Simulation summary

Calculations on the Cd_Zn defect in ZnCN₂ (I-42d, no. 122) (substitution level 1/12) with PET-OMat-S+D3(BJ) (machine-learned potential) yield a substitutional energy of 0.74 eV.